First-principles data

[LAK on r2SCAN geometries] amorphous mixed oxide of indium, gallium and zinc in the atomic proportions 2:1:3, O atom (bonded to 4 In; 2.91 Å from the defect) at interstitial H (charge +1; as a hydroxyl; nearest metals Zn at 2.4 Å, Zn at 2.4 Å, In at 2.5 Å, In at 2.6 Å and In at 2.7 Å) (remark: such values missed their lab check; a learned potential made the glass): quadrupole coupling C_Q of ¹⁷O = -0.80 MHz
[HSE06 ΔSCF on r2SCAN+rVV10 geometries] Ge(100)-2×1 surface saturated with H–Ge–Ge–OH dimers, all oriented the same way within a row, O atom (in HO4Ru; bonded to Ru, and to 2 Ge of the surface) of reacted RuO4 (turned into HO4Ru (with H from the slab, on Ge)), coverage 0.78 per nm² (remark: its lab check passed, but had no case like this; other products may be lower): core-level O 1s binding energy (from the vacuum level of the adsorbate-free surface, calibrated to one measured line) = 535.49 eV
[harmonic transition-state theory on RPBE//rev-vdW-DF2] reaction MoO(acac)2* → MoO(acac)* + acac* on Mo(111), acac: acetylacetonate (remark: the saddle has no imaginary mode on a rigid slab; the barrier may be far too high, as the path may not begin at the reactant's lowest pose; DFT didn't follow the whole path): log10 of the forward rate constant in s⁻¹ (200 °C) = 6.9, log10 of the forward rate constant in s⁻¹ (300 °C) = 7.8, log10 of the forward rate constant in s⁻¹ (400 °C) = 8.5, log10 of the backward rate constant in s⁻¹ (300 °C, per site at unit coverages) = 3.1
[RPBE//rev-vdW-DF2] atomic I adsorbed on Si-terminated CoSi2(111) precovered with 3.4 (EtCp) per nm², 1.49 nm² cell (remark: the same calculation in rev-vdW-DF2 missed its lab check on clean surfaces; the layer has a lower arrangement that the search missed; the clean surface's cell may differ in width): change in adsorption energy from the clean surface (positive if weaker) = -0.01 eV
[PBEsol on r2SCAN geometries] hexagonal Ti3SiC2 (titanium carbosilicide) in P63/mmc, interstitial manganese (Mn_i) diffusion: magnetic moment of Mn (at the transition state) = 2.36 μB
[r²SCAN] In2O3 (amorphous), O atom (bonded to 4 In; 3.71 Å from the defect) at interstitial H (charge -1; as a hydroxyl; nearest metals In at 2.6 Å, In at 2.7 Å, In at 2.7 Å, In at 2.9 Å and In at 2.9 Å) (remark: such values missed their lab check; a learned potential made the glass; metals trap two of the electrons, and in HSE06 such forms are almost never as stable as charge +1; includes a lasting rearrangement of the glass): quadrupole coupling C_Q of ¹⁷O = -1.48 MHz, field-gradient asymmetry η = 0.49
[r2SCAN ΔSCF on r2SCAN+rVV10 geometries] β-Si3N4(10-10) with 4.5 NH2 and 4.5 NH per nm², surface N atom (bonded to 2 H and Si, and to B of the adsorbate; donating 2 H bonds to N; 0.1 Å above the adsorbate-free surface's top heavy atom) beside intact adsorbed BCl3, coverage 0.76 per nm² (remark: its lab check passed, but had no case like this): core-level N 1s binding energy (from the vacuum level of the adsorbate-free surface, calibrated to one measured line) = 403.78 eV, core-level N 1s binding-energy shift (relative to the substrate's own line) = 2.43 eV, initial-state part of the N 1s shift (relative to the substrate's own line) = 1.82 eV, final-state (screening) part of the N 1s shift (relative to the substrate's own line) = 0.61 eV
[r2SCAN molecular dynamics] α-cristobalite SiO2(101) with 2.4 OSiMe3 and 2.4 OH per nm², one impact of a neutral 25 eV Ar atom, incident along the normal, on a line that passes 1.79 Å from H 0.4 Å above the top and 1.19 Å from H 0.1 Å below the top, slab at 0 K, depths below the host's highest atom, negative above it (remark: the total energy wasn't well conserved; one trajectory, not a mean): gain in potential energy (at 368.7 fs) = 6.04 eV, gain in potential energy (at 409.2 fs) = 6.57 eV
[PBEsol on r2SCAN geometries] cubic RhAl (rhodium aluminide) in Pm-3m, vacancy-assisted copper migration, on Al's site, paired with a vacancy of Al (remark: not checked against measurements; activation energies built on it missed their lab check): migration barrier (in all three dimensions) = 2.39 eV, top of the highest hop in which the guest moves (above the lowest guest-vacancy pair) = 2.39 eV
[ωB97X-D3(BJ)] In(CH3)3·CH3C(O)OH adduct preceding gas-phase protolysis to In(CH3C(O)O)(CH3)2 and CH4, singlet: entropy at 298 K and 1 bar relative to the separated reactants = -161.4 J/(mol K), total Hirshfeld charge on the first reactant's atoms = -0.14 e
[HSE] monoclinic hafnium(IV) oxide, defect pair of hafnium-site lanthanum and copper in an interstitial position (La_Hf–Cu_i), charge +1, spin 1/2, about C1 symmetry, nucleus: Cu with 4 O at 1.91 to 1.92 Å and 2 Hf at 2.56 Å, part of the defect and with the most spin (remark: transition-metal guests' couplings missed their lab check; much of the isotropic part may be the PAW potential's error; the orbital term is left out, and may be large): isotropic ⁶³Cu hyperfine coupling a = -377 MHz
[rev-vdW-DF2] single scandium solute atom on a substitutional site 3.7 Å below the (110) surface of copper (remark: this method missed its lab check on pure metals): substitution energy (Sc taken from solid Sc, Cu returned to solid Cu) = -0.19 eV
[r2SCAN-D4//ωB97X-D3(BJ)] gas-phase dissociative ionization e⁻ + YCl3(NMe3) → YCl3⁺ + NMe3 + 2 e⁻ (remark: not checked against measurements): thermochemical threshold energy at 0 K = 12.02 eV
[ωB97M-V//ωB97X-D3(BJ)] gas-phase protolysis Sc(MeCp)3 + HI → Sc(MeCp)2I + MeCpH, MeCpH: 1-methylcyclopentadiene (remark: this method missed its lab check on activation energies): activation enthalpy at 298 K (from separated reactants, singlet path) = 10.2 kJ/mol
[HSE] diamond cubic elemental silicon in Fd-3m, defect pair of substitutional sulfur and oxygen in an interstitial position (S_Si–O_i), net spin 0 μB at charge +2 and 1 μB at charge +1: transition level above valence band (+2/+1) = 0.48 eV, transition level below conduction band (+2/+1) = 0.66 eV
[rev-vdW-DF2] gaseous Cr(C10H9)2 (C10H9 has SMILES Cc1ccc2cccc[c-]12), from the crystal with space group P21/c, 4 formula units per primitive cell: dipole moment = 0.57 D, mean Cr-C bond length = 2.159 Å
[RPBE on rescaled r2SCAN geometries] cubic ScAl in Pm-3m, freestanding 0.95-nm-thick (110)-oriented thin film, 4 atomic layers (remark: not checked against measurements): excess energy over the bulk crystal (0 K) = 0.294 eV/atom, excess energy per nominal surface area (0 K) = 1.15 J/m²
[HSE06 ΔSCF on r2SCAN+rVV10 geometries] dimerized (100) surface of Si0.5Ge0.5 with (2×1) periodicity and one chlorine atom adsorbed on each dimer atom, I atom (bonded to Ge of the surface) of reacted SiH2I2 (split into ClH2ISi (with Cl from the slab, with no bond to the surface) and I (on Ge)), coverage 0.82 per nm² (remark: its lab check passed, but had no case like this; one random arrangement of the alloy; other products may be lower): core-level I 3d5/2 binding energy (from the vacuum level of the adsorbate-free surface, calibrated to one measured line) = 624.99 eV
[LDA] HfO2:(Sc,P) in the polar Pca2₁ phase, on 3.12% and 3.12% of cation sites respectively, stress-free, one quasi-random Hf30ScPO64 cell: mean static permittivity (at fixed strain) = 21.4, static permittivity along the long axis a (at fixed strain) = 19.0, static permittivity along b (at fixed strain) = 22.9, static permittivity along the polar axis c (at fixed strain) = 22.2
[HSE06 on r2SCAN geometries] amorphous indium-zinc oxide (2:1 In:Zn), H atom (of a hydroxyl; nearest O at 0.972 and 2.11 Å; its O has Zn at 1.90 Å (which has 4 O), Zn at 2.18 Å (5 O), Zn at 2.30 Å (5 O)) at interstitial H (charge -1; as a hydroxyl; nearest metals Zn at 2.4 Å, Zn at 2.7 Å, Zn at 2.7 Å, In at 2.8 Å and In at 2.9 Å) (remark: such values missed their lab check, which had only other elements; a learned potential made the glass; it may ionize in a larger cell; metals trap two of the electrons, and in HSE06 such forms are almost never as stable as charge +1; includes a lasting rearrangement of the glass): quadrupole coupling C_Q of ²H = 0.278 MHz, field-gradient asymmetry η = 0.03
[r2SCAN+rVV10] amorphous Al2SiO5, reaction Al-O + H2 → Al-H + H-O of one molecule with one Al-O bond, at one 1.87 Å bond picked as typical, with the attacked Al bonded to 5 O, and the leaving O to 4 Al at angles of 84°, 123° and 138° to the bond (remark: not checked against measurements; a learned potential made the glass; the search is unsure in glasses with a metal): energy of the molecule beside the bond before it reacts (relative to the free gas and the empty glass) = 0.23 eV
[optB88-vdW on rev-vdW-DF2 geometries] unmodified rhodium (111), ordered monolayer of the phosphonic acid C12H27O3P (R-PO(OH)2 → RPO3* + H2, R = dodecyl), 3.22 molecules per nm², 1 per cell (remark: not checked against measurements; noisy by about 0.05 eV): work function of the uncoated surface = 5.47 eV
[HSE] wurtzite aluminium nitride in P63mc, defect pair of aluminum-site boron and aluminum-site silicon (B_Al–Si_Al), charge 0, spin 1/2, about C1 symmetry, nucleus: Si with 4 N at 1.69 to 1.80 Å, part of the defect, 3.78 Å from the atom with the most spin (remark: the isotropic part lacks core polarization): principal ²⁹Si hyperfine value (smallest in size) = -0.10 MHz, principal ²⁹Si hyperfine value (middle in size) = 0.27 MHz, principal ²⁹Si hyperfine value (largest in size) = 0.44 MHz
[optB88-vdW//rev-vdW-DF2] CH3CH* → CH2CH* + H* on Al/Ru-terminated RuAl(110) (remark: the same calculation in rev-vdW-DF2 missed its lab check): activation barrier from the adsorbed reactant = 0.16 eV